Simulation summary

With transition-state theory on rev-vdW-DF2//r²SCAN+rVV10, we obtain for MoO2Cl2 adsorbed on a full inhibitor layer of hexamethyldisilazane (bound by SiMe3(NHSiMe3) → SiC3H10N* + SiC3H9*; 1.3 per nm²) on bare Mo(110) (1.54 nm² cell) (remark: not checked against measurements; the adsorbed precursor is ionized, so this holds only at about one per cell; with estimated vibrations) a log10 of the molecular desorption rate constant in s⁻¹ at 250 °C of 12.8. Calculations on an O atom (bonded to 4 In at 2.12 to 2.20 Å) in am-In₂O₃ (quenched structure 4, no defects) with LAK on r²SCAN geometries (remark: such values missed their lab check; a learned potential made the glass; the sign means little, as η is near 1) yield a NQCC C_Q for ¹⁷O of -1.63 MHz. With r2SCAN, we obtain for an O atom (of a hydroxyl; neighbours In at 2.04 Å (which has 5 O), In at 2.16 Å (6 O); H at 0.984 Å; 0.98 Å from the defect) at interstitial H (charge -1; as a hydroxyl; nearest metals In at 2.6 Å, In at 2.7 Å, In at 2.9 Å, In at 2.9 Å and Ga at 3.2 Å) in a-In–Ga–Zn–O with cation ratio In:Ga:Zn = 3:2:1 (remark: such values missed their lab check; a learned potential made the glass; it may ionize in a larger cell; metals trap two of the electrons, and in HSE06 such forms are almost never as stable as charge +1; the sign means little, as η is near 1) a NQCC C_Q for ¹⁷O of 5.99 MHz and a η (EFG) of 0.81. With dielectric-dependent range-separated hybrid r²SCAN, we obtain for single Y adatom on a freestanding 1T-SnS₂ monolayer (remark: depends on the cell's size; such values missed their lab check) a (0/1−) level relative to the valence band maximum of 3.16 eV, a (0/1−) level's depth below the conduction band minimum of 0.43 eV and a (0/-1) charge transition level relative to the vacuum level of -4.87 eV.